Task: estimate the transition-state theory on optB88-vdW//r2SCAN+rVV10 result for the reaction O-H* + MoO2Cl2 → O-MoO2Cl* + HCl at a full inhibitor layer of aniline (bound by aniline + NH2* → C6H6N* + NH3; 3.8 per nm²), less one molecule per cell, on monoclinic HfO2(001) (aminated, bridging NH2: 3.8 nm⁻², bridging OH: 3.8 nm⁻²) (1.06 nm² periodic slab, gas held at 10 Pa) (remark: not checked against measurements; from a constrained structure, not a true saddle; the slab has a lower form; the true top may be higher; with estimated vibrations).
Answer: log10 of the net rate per site in s⁻¹, ignoring competing reactions (250 °C) 0.2, log10 of the net rate per site in s⁻¹, ignoring competing reactions (400 °C) 0.0 and log10 of the net rate per site in s⁻¹, ignoring competing reactions (550 °C) -0.1